Simulation summary

With transition-state theory on r²SCAN+rVV10, we obtain for one Cl2 molecule in porous organosilicate glass (SiCOH) with a CH3:Si ratio of 2:3 (Si27C18O45H54 model) (at one cell's bottleneck, centred 2.44 Å from the nearest atom of the undisturbed glass, closest contact Cl to H 2.81 Å) (remark: not checked against measurements; the glass is a bond-switching model; for the intact gas, which may also react with the glass; uncertain by an order of magnitude or more; a real film may be far more permeable) a log₁₀[P/(mol m⁻¹ s⁻¹ Pa⁻¹)] (that cell, dilute gas, 200 °C) of -12.6 and a log₁₀[P/(mol m⁻¹ s⁻¹ Pa⁻¹)] (that cell, dilute gas, 400 °C) of -13.1.
With transition-state theory on r²SCAN+rVV10, we obtain for one Ar atom in non-crystalline sp² BN (at one cell's bottleneck, centred 2.09 Å from the nearest atom of the undisturbed glass, closest contact Ar to B 2.32 Å) (remark: not checked against measurements; the glass is a bond-switching model; bonds of the glass change; counted from a lower form of the glass; one of the path's saddles is unconfirmed, so the barrier may be too low; uncertain by an order of magnitude or more; a real film may be far more permeable) a log₁₀[P/(mol m⁻¹ s⁻¹ Pa⁻¹)] (that cell, dilute gas, 25 °C) of -88.2, a log₁₀[P/(mol m⁻¹ s⁻¹ Pa⁻¹)] (that cell, dilute gas, 200 °C) of -60.9 and a log₁₀[P/(mol m⁻¹ s⁻¹ Pa⁻¹)] (that cell, dilute gas, 400 °C) of -47.1.
With transition-state theory on PBE0-D3(BJ) on r²SCAN+rVV10 geometries, we obtain for one HCl molecule in CH2-bridged OSG (SiCOH) with CH2 at 25% of the bridging sites (modeled as Si32C16O48H32) (remark: not checked against measurements; the glass is a bond-switching model; uncertain by an order of magnitude or more; a real film may be far more permeable; in some cells the top is approximate, as no saddle converged, or what the saddle joins is unconfirmed, or the barrier is only a lower bound for its path, or a lower path may be missing) a base-10 logarithm of the dilute-gas permeability P in mol/(m s Pa) at 200 °C, median across 5 cells of -22.2 and a base-10 logarithm of the dilute-gas permeability P in mol/(m s Pa) at 400 °C, median across 5 cells of -20.0.
Calculations on one Kr atom in amorphous hydrogenated silicon carbonitride (a-SiCN:H) containing 39 at.% hydrogen (Si36N22C28H54 model) (at one cell's bottleneck, centred 2 Å from the nearest atom of the undisturbed glass, closest contact Kr to H 2.26 Å) with transition-state theory on r²SCAN+rVV10 (remark: not checked against measurements; the glass is a bond-switching model; uncertain by an order of magnitude or more; a real film may be far more permeable) yield a log₁₀[P/(mol m⁻¹ s⁻¹ Pa⁻¹)] (that cell, dilute gas, 25 °C) of -30.1, a log₁₀[P/(mol m⁻¹ s⁻¹ Pa⁻¹)] (that cell, dilute gas, 200 °C) of -24.3 and a log₁₀[P/(mol m⁻¹ s⁻¹ Pa⁻¹)] (that cell, dilute gas, 400 °C) of -21.3.
Calculations on one Xe atom in densified amorphous SiO2 with transition-state theory on r²SCAN on r²SCAN+rVV10 geometries (remark: not checked against measurements; the glass is a bond-switching model; uncertain by an order of magnitude or more; a real film may be far more permeable) yield a base-10 logarithm of the dilute-gas permeability P in mol/(m s Pa) at 25 °C, median across 5 cells of -98.6, a base-10 logarithm of the dilute-gas permeability P in mol/(m s Pa) at 200 °C, median across 5 cells of -67.6, a base-10 logarithm of the dilute-gas permeability P in mol/(m s Pa) at 400 °C, median across 5 cells of -51.8 and a base-10 logarithm of the dilute-gas permeability P in mol/(m s Pa) at 900 °C, median across 5 cells of -35.9.
Calculations on one Ar atom in amorphous SiOₓ with x = 1.75 (modelled as Si40O70) (at one cell's bottleneck, in a ring of 7 Si and 6 O atoms, centred 2.17 Å from the nearest atom of the undisturbed glass, closest contact Ar to O 2.62 Å) with transition-state theory on r²SCAN+rVV10 (remark: not checked against measurements; the glass is a bond-switching model; may hold only below about 10^5 Pa; uncertain by an order of magnitude or more; a real film may be far more permeable) yield a log₁₀[P/(mol m⁻¹ s⁻¹ Pa⁻¹)] (that cell, dilute gas, 25 °C) of -38.3.
Calculations on one N2 molecule in methylated silica glass (SiCOH) with three Si atoms per methyl group (simulation cell Si30C10O55H30) (at one cell's bottleneck, centred 1.79 Å from the nearest atom of the undisturbed glass, closest contact N to H 2.48 Å) with transition-state theory on r²SCAN+rVV10 (remark: not checked against measurements; the glass is a bond-switching model; what the saddle joins is unconfirmed; the top is approximate, as no saddle converged; uncertain by an order of magnitude or more; a real film may be far more permeable) yield a log₁₀[P/(mol m⁻¹ s⁻¹ Pa⁻¹)] (that cell, dilute gas, 25 °C) of -15.1, a log₁₀[P/(mol m⁻¹ s⁻¹ Pa⁻¹)] (that cell, dilute gas, 200 °C) of -14.6 and a log₁₀[P/(mol m⁻¹ s⁻¹ Pa⁻¹)] (that cell, dilute gas, 400 °C) of -14.3.
Calculations on one He atom in a-Nb2O5 with transition-state theory on PBE0-D3(BJ) on r²SCAN+rVV10 geometries (remark: not checked against measurements; a learned potential made the glass; uncertain by an order of magnitude or more; a real film may be far more permeable) yield a base-10 logarithm of the dilute-gas permeability P in mol/(m s Pa) at 25 °C, median across 5 cells of -22.6, a base-10 logarithm of the dilute-gas permeability P in mol/(m s Pa) at 200 °C, median across 5 cells of -19.1 and a base-10 logarithm of the dilute-gas permeability P in mol/(m s Pa) at 400 °C, median across 5 cells of -17.3.